wz-GaN with a cation-site Sc concentration of 50%, (0001) thin film under +1% biaxial strain, one quasirandom Ga$_{24}$Sc$_{24}$N$_{48}$ supercell / r²SCAN+rVV10 / mean q$_B$(Ga) 1.63 e / mean q$_B$(Sc) 1.89 e / mean q$_B$(N) -1.76 e
Zn/Ti co-doped rocksalt GaN with 25% Zn and 25% Ti on the cation sites, zero pressure, one Ga$_{24}$Zn$_{12}$Ti$_{12}$N$_{48}$ SQS / r²SCAN+rVV10 / mean q$_B$(Ga) 1.74 e / mean q$_B$(Ti) 2.09 e / mean q$_B$(Zn) 1.20 e / mean q$_B$(N) -1.69 e
wurtzite-structure GaN containing 8.33 at.% magnesium and 8.33 at.% silicon relative to total cations, zero pressure, one Ga$_{40}$Mg$_4$Si$_4$N$_{48}$ SQS / r²SCAN+rVV10 / mean q$_B$(Ga) 1.66 e / mean q$_B$(Mg) 1.70 e / mean q$_B$(Si) 3.13 e / mean q$_B$(N) -1.79 e
layered hexagonal (held flat) GaN with Y on 8.33% of the cation sites, clamped to the wurtzite phase's (0001) plane at +2% biaxial strain, one quasi-random Ga44Y4N48 cell / r²SCAN+rVV10 / mean q$_B$(Ga) 1.69 e / mean q$_B$(Y) 1.99 e / mean q$_B$(N) -1.71 e